crystal & functional & remark & electronic reaction energy ΔE$_{r}$ [eV] & ΔG at 200 °C with each gas at 1 bar [eV] & ΔG at 300 °C with each gas at 1 bar [eV] & ΔG at 400 °C with each gas at 1 bar [eV] \\
\hline
reaction Ti(N(CH3)2)4(g) + 3 SiH3Cl(g) → TiSi2(s) + SiHCl3(g) + 4 CH3NCH2(g) + 6 H2(g) & r²SCAN+rVV10//rev-vdW-DF2 & this method missed its lab check, putting depositions too far uphill & 5.08 & 0.10 & -0.77 & -1.65 \\